Computed values

At the PBEsol level, Bi1 F6 Tl1 (No. 148) (+2.4% biaxial strain in the (10-10) plane) shows a static dielectric constant ε0 of 9.5.
According to PBEsol, CaMgSn (Pnma) has a bulk modulus B0 of 44 GPa.
According to optB88-vdW, Ni1 Ta1 (No. 123) has a near-Fermi-level density of states (DOS, window half-width ≈ 0.2 eV) of 0.974 states/eV per atom, a Fermi-surface average of vF of 4.584 10⁵ m/s, a direction-averaged Drude plasma frequency of 6.517 eV, an ab-plane unscreened plasma frequency of 6.594 eV, a ħω_p,c of 6.359 eV and a direction-averaged ρλ of 5.980 10⁻¹⁶ Ω m².
According to r2SCAN, Ca3SeTe2 (Immm) (remark: without LO-TO splitting) has an ω_max(Γ) of 196 cm⁻¹.
At the PBEsol level, Cd1 Co2 Pt8 Zn1 (No. 139) (at 15 GPa) (remark: without LO-TO splitting) shows an ω_max(Γ) of 281 cm⁻¹.
At the AM05 level, O4 Sc2 Zn1 (No. 160) (at 8 GPa) shows an atomic volume of 11.7 Å3/atom.
According to HSE06, Zr2Ir3Cd2 (R-3m) has a lowest ω_opt(Γ) (< 0 if imaginary) of 75.90 cm⁻¹.
According to HSE06, Al3 Ba1 Mg1 (No. 22) has a theoretical energy gap of 0.00 eV.
At the HSE06 level, LiAuH2 (R-3m) (-1% uniaxial strain along [11-20]) shows a lowest ω_opt(Γ) (< 0 if imaginary) of 216.4 cm⁻¹.
At the PBEsol level, Mg4 S7 Se1 Zn4 (No. 156) shows a directionally averaged long-wavelength refractive index of 2.275.
According to HSE06, As1 Cu1 Na1 O4 (No. 82) (remark: doubtful) has a me* of 7.72 m_e.
At the HSE06 level, C1 Ge13 (No. 119) (-1% biaxial strain in the (001) plane) shows a strain energy of 2.091 meV per atom and an average in-plane stress (tensile positive) of -1.604 GPa.